Computed values

With r2SCAN on HSE06 geometries, we obtain for a Ga–Ga defect pair (Ga(Si)–Ga(Si)) in diamond cubic Si (charge -1, spin 1/2, about D3d symmetry, nucleus: Si with 4 Si at 2.35 to 2.36 Å, 7.61 Å from the atom with the most spin, mean of 6 alike) a net spin on the atom (in its Voronoi cell) of 0.007 electrons.
Calculations on an O–O defect pair (O(i)–O(i)) in 4H-CSi (No. 186) (4H polytype, charge -1, spin 1/2, about C1 symmetry, nucleus: Si with 4 C at 1.86 to 1.90 Å, 1.86 Å from the atom with the most spin) with DD-PBE0 on HSE06 geometries (remark: this charge is never the stable one) yield a net spin on the atom (in its Voronoi cell) of 0.013 electrons.